{"formula": "cubic ZrOS", "case": "(2 1 0) surface, outermost layer O, subsurface O and S, from the bulk band edges", "xc": "r²SCAN", "ionization energy [eV]": 6.7}
{"formula": "GaAgTeSe", "sg": "#24", "case": "(1 0 1) surface, outermost layer Ag, subsurface Se, from the bulk band edges", "xc": "r²SCAN+rVV10", "ionization energy [eV]": 5.3}
{"formula": "GaNiAg2F7", "sg": "#74", "case": "(0 0 1) surface, outermost layer F, subsurface 2 F, from the bulk band edges", "xc": "HSE", "ionization energy [eV]": 7.9}
{"formula": "GaFeCaO4", "sg": "#63", "case": "(0 0 1) surface, outermost layer a half-occupied layer of CaO2, subsurface FeGaO2, CaO2, FeGaO2, CaO2, FeGaO2, CaO2 and FeGaO2, from the bulk band edges", "xc": "r²SCAN+U", "ionization energy [eV]": 4.6}
{"formula": "Ba2Sn", "sg": "Pnma", "case": "(100) surface, ending in Ba over Ba and 2 Sn, from the bulk band edges", "xc": "HSE", "ionization energy [eV]": 2.0}
{"formula": "Ag2Te4O11", "sg": "#2", "case": "(1 0 0) surface, outermost layer O (out of AgTeO4), subsurface a half-occupied layer of Ag2Te2, O, O, AgTeO3 (out of AgTeO4) and 3 O, from the bulk band edges", "xc": "HSE", "ionization energy [eV]": 6.9}
{"formula": "WLa3O7", "sg": "#11", "case": "(1 2 -1) surface, outermost layer O, subsurface O and O, from the bulk band edges", "xc": "r²SCAN+U", "ionization energy [eV]": 4.0}
{"formula": "K2SnCl4·H2O", "sg": "#62", "case": "(0 0 1) surface, outermost layer 2 Cl, subsurface 2 K, from the bulk band edges", "xc": "HSE", "ionization energy [eV]": 6.5}
{"formula": "MgFeCrO4", "sg": "Imma", "case": "(001) surface, ending in half a plane of Mg over Cr2O4, from the bulk band edges", "xc": "HSE", "ionization energy [eV]": 5.8}
{"formula": "Ag2In2TeSe3", "sg": "C2", "case": "(110) surface, ending in Te over In, from the bulk band edges", "xc": "r²SCAN+rVV10", "ionization energy [eV]": 5.4}
{"formula": "thortveitite-type Ca2As2O7", "sg": "C2/m", "case": "(010) surface, ending in Ca over 2 O, from the bulk band edges", "xc": "HSE", "ionization energy [eV]": 7.1}
{"formula": "Tl2Cu(SeO4)2·6H2O", "sg": "P21/c", "case": "(100) surface, ending in 2 O over Tl, from the bulk band edges", "xc": "HSE", "ionization energy [eV]": 7.5}
{"formula": "Sc2MgO4", "sg": "#227", "case": "(1 0 0) surface, outermost layer a half-occupied layer of Mg, subsurface Sc2O4, from the bulk band edges", "xc": "HSE", "ionization energy [eV]": 6.8}
{"formula": "TaGaF6", "sg": "#225", "case": "(1 0 0) surface, outermost layer F, subsurface GaTaF4, from the bulk band edges", "xc": "r²SCAN", "ionization energy [eV]": 7.8}
{"formula": "Mg2OS", "sg": "#59", "case": "(0 0 1) surface, outermost layer MgS, subsurface O, from the bulk band edges", "xc": "r²SCAN", "ionization energy [eV]": 5.5}
{"formula": "Ga2SrO4", "sg": "#14", "case": "(1 0 0) surface, outermost layer O, subsurface O and Ga, from the bulk band edges", "xc": "r²SCAN", "ionization energy [eV]": 6.7}
{"formula": "natrotantite (Ta4Na2O11)", "case": "(10-14) surface, outermost layer 2 O, subsurface Ta2O, from the bulk band edges", "xc": "r²SCAN", "ionization energy [eV]": 7.8}
{"formula": "ordered Cs0.4Li0.6I", "sg": "#12", "case": "(0 0 1) surface, outermost layer a half-occupied layer of Li, subsurface I, from the bulk band edges", "xc": "r²SCAN+rVV10", "ionization energy [eV]": 6.4}
{"formula": "Nb3Y11O24", "sg": "#1", "case": "(-1 1 2) surface, outermost layer O, subsurface 5 O, from the bulk band edges", "xc": "HSE", "ionization energy [eV]": 7.2}
{"formula": "α-Y2Si2O7", "sg": "P-1", "case": "(001) surface, ending in O over 2 O, from the bulk band edges", "xc": "HSE", "ionization energy [eV]": 7.4}
{"formula": "R-Nb2O5", "case": "(1 0 0) surface, outermost layer O, subsurface NbO, from the bulk band edges", "experiment": "Nb2O5 (phase not stated): ionisation energy = 7.79 eV", "xc": "r²SCAN", "ionization energy [eV]": 7.2}
{"formula": "ZnSeO4·H2O", "sg": "C2/c", "case": "(111) surface, ending in O over O, from the bulk band edges", "xc": "r²SCAN", "ionization energy [eV]": 8.3}
{"formula": "Al2SeS2", "sg": "#109", "case": "(1 1 0) surface, outermost layer Al, subsurface a half-occupied layer of S and Se, from the bulk band edges", "xc": "r²SCAN+rVV10", "ionization energy [eV]": 6.2}
{"formula": "PNF2", "sg": "#36", "case": "(1 1 0) surface, outermost layer F, subsurface F and P, from the bulk band edges", "xc": "r²SCAN+rVV10", "ionization energy [eV]": 7.9}